DFT results

1. cubic Y2O3 (space group Ia-3), Hf on Y's site, charge +1, on the Y site with 6 O at 2.25 to 2.33 Å, atom: Y with 6 O at 2.26 to 2.37 Å, 3.5 Å from the defect: PBEsol ΔSCF on r2SCAN geometries (remark: such values missed their lab check, which had only other elements) Y 3d binding energy shift with respect to the corresponding site in the pristine bulk 0.35 eV, Y 3d binding energy minus its site-averaged value in the defect-free lattice 0.43 eV